DFT results

* F-43m BP(110)/P42/mnm SnO2(110) heterojunction: r2SCAN+rVV10 with HSE06 band edges VBO (film relative to the substrate) 2.42 eV, CBO (film relative to the substrate) 1.52 eV
* Pm-3m ZrRu(110) on Fm-3m Co2MnSi(110): r2SCAN+rVV10 ideal work of separation 4.17 J m-2, closest atomic contact across the interface 2.58 Å, contact potential difference V_CPD -0.466 eV
* I4/mmm TiAl3(101)/I-42d CuGaTe2(110) stack: r2SCAN+rVV10 (remark: this method failed a lab check: work of separation) ideal work of separation 1.89 J m-2
* F-43m CdTe(110)/Pnma YScO3(001) stack: r2SCAN+rVV10 ideal work of separation 0.631 J m-2, closest atomic contact across the interface 2.22 Å, interface dipole potential 0.617 eV